Crystal; Space group; Method; Average electron effective mass [m_0]
Mg2CdZn3S6; P3m1; DFT-LDA; 0.23
trigonal Ga₆Se₅S; P3m1; HSE06+D3(BJ); 0.42
tetragonal IrPO₄; I4₁md; DFT (PBEsol); 0.60
monoclinic Sn₂Pd₂SeS₅; Cm; r²SCAN+rVV10; 0.38
MgCdZn2Te4; I-42m; DFT (PBEsol); 0.10
orthorhombic Ga₂CaSe₄; Cccm; r2SCAN meta-GGA; 0.37
orthorhombic Ga₂B₃P₅; Imm2; r2SCAN meta-GGA; 0.31
rhombohedral SnCdMg₂S₄; R3m; DFT (PBEsol); 0.30